Calculated properties

| compound | space group | system | functional | result |
|---|---|---|---|---|
| tetragonal CrF3O | P41 | - | r²SCAN+rVV10 | calculated largest eigenvalue gap in the neighborhood of the Fermi level 1.785 eV; calculated occupied-unoccupied gap 1.785 eV |
| rhombohedral Ba2LaNbO6 | R-3 | neutral antisite Nb on the Ba sublattice, 30 atoms per supercell | DD-r²SCANH | calculated largest eigenvalue gap in the neighborhood of the Fermi level 2.713 eV; calculated occupied-unoccupied gap 0.000 eV; net spin magnetic moment per cell 1 μB; highest spin moment of any atom 0.694 μB |
| triclinic Cd3Pb3S5Se | P1 | neutral antisite S on the Pb sublattice (site 2 of 3), 24 atoms per supercell | SCAN | calculated largest eigenvalue gap in the neighborhood of the Fermi level 1.422 eV; calculated occupied-unoccupied gap 1.422 eV |
| monoclinic Al3B2GaP6 | C2 | P-site As (next to 2 Al and 2 B), site fraction 1/18 | DFT-HSE06 | calculated largest eigenvalue gap in the neighborhood of the Fermi level 1.569 eV; calculated occupied-unoccupied gap 1.569 eV |